With MACE-MPA-0 (machine-learned potential), we obtain for Mn₄SeTe₃ (P6̄m2) a formation energy of -0.2 eV/atom.

Calculations on LuTeF (R3̄m) with DFT (PBEsol) yield a mean atomic volume of 23 A^3/atom.

With r2SCAN meta-GGA, we obtain for CdIn2SnO6 (P-6m2) a density of 6.721 g cm⁻³, an average nearest-neighbor distance of 2.069 Å, a lattice parameter a of 3.558 Å, a lattice constant c of 12.55 Å and a ⟨d⟩ from the Sn site to its 5 NNs of 2.022 Å.

With DFT (PBEsol), we obtain for Sn₂Ge₃Se₂Te₃ (Cm) (-1.5% biaxial strain in the (001) plane) a mean atomic volume of 26 A^3/atom.

Calculations on B5P3As2 (R3m) (+1.5% uniaxial strain along [0001]) with HSE06 hybrid DFT yield a computed Eg^dir of 3.510 eV.

With SevenNet-l3i5 (machine-learned potential), we obtain for Bi3Sb5 (R3m) a formation energy of 0.0 eV/atom.

With SevenNet-l3i5+D3(BJ) (machine-learned potential), we obtain for Zn₃CdO₄ (Amm2) (+3% biaxial strain in the (001) plane) a strain-induced change in total energy of 4.436 meV per atom and a direction-averaged in-plane stress σip (positive for tension) of 1.739 GPa.

Calculations on Pt₄GeSi₃ (Cmc2₁) with DFT (PBEsol) yield a lattice parameter a of 7.265 Å, a b-axis lattice constant of 11.97 Å, a lattice constant c of 5.620 Å, a density of 12.73 g cm⁻³ and an average nearest-neighbor distance of 2.436 Å.